| Formula | Space group | System | Method | Result |
|---|---|---|---|---|
| HfTi₃ | Cmcm, No. 63 | - | r²SCAN | cell parameter a 6.029 Å; lattice parameter b 10.43 Å; lattice parameter c 4.722 Å; density 7.204 g cm⁻³; average distance from each atom to its closest neighbor 2.916 Å; Hf–neighbour distance averaged over the 12 closest atoms 2.989 Å |
| BiZr₈(001) | I4/mmm, No. 139 | film thickness 8.4 Å | HSE | computed energy band gap 0.0 eV |